According to r2SCAN, neutral interstitial B (Bᵢ) in Sc₂ZrGa₉ (P4/mmm) (48 atoms per supercell) has a max. displacement of host atoms of 0.225 Å.
At the r2SCAN level, Hf₄TiV₂N₇ (R3m) (remark: not the ground state; doubtful) shows a density of states within about 0.4 eV of the Fermi energy of 0.485 states/eV per atom.
At the HSE06 level, the (100) surface of TiTa8 (I4/mmm) (19.6 Å film) shows a calculated band gap of 0.00 eV.
According to PET-OMat-S (machine-learned potential), Co₄AlSi₃Ge₄ (I4̄2m) has a volume per atom of 14.2 Å³ per atom.
At the r2SCAN level, the Mg₂GaGe(010) surface (P2₁/m) (slab thickness = 7.9 Å) shows an average nearest-neighbour interatomic distance of 2.632 Å, a film thickness t from the outermost nuclear positions of 6.341 Å and a smallest interatomic separation of 2.500 Å.
According to r²SCAN+rVV10, YNi₄ZnSn₂ (R3̄m) has a density of states within about 0.2 eV of the Fermi energy of 0.544 states/eV per atom.
According to OFR2, Cs₂NaUCl₆ (Fm3̄m) has a volume per atom of 31.2 Å³ per atom.
According to r2SCAN, Ge₃Si₃N₈ (Cc) has a static k value of 8.4.
According to HSE06, a (111) film of Y2Ni6B (about 9 Å thick (on the ordered crystal's own axes)) has a calculated band gap of 0.00 eV.
At the HSE06 level, the (100) surface of Au2Cu8Si (C2/m) (6.3 Å film) (remark: doubtful: it includes the strain energy of another functional's geometry) shows an E_surf of 1.33 J/m2.
According to r²SCAN+SOC, a neutral Ru-on-Cu antisite defect (RuCu) (site 2 of 4) in RuNiCu₄Al₆ (P4mm) (48-atom cell, chemical potentials of the pure elements) (remark: doubtful: it includes the strain energy of another functional's geometry) has an energy of formation of -1.89 eV.
At the r2SCAN level, a neutral Cd vacancy (VCd) in CdHgSeTe (R3m) (28-atom cell, chemical potentials of the pure elements) shows an energy of formation of 2.75 eV.